[GGA-PBEsol] Zn solute at the bcc Mo Σ7 (321)[-111] STGB, solute coverage of 1.08 nm⁻² (remark: the same calculation in r2SCAN missed its lab check): segregation energy from its most stable site in bulk Mo (negative if bound) (most stable site) = -0.63 eV